Computed values

| formula | symmetry | functional | heat of formation [eV atom⁻¹] |
|---|---|---|---|
| AlPo | P63/mmc | r2SCAN+rVV10 | -0.2 |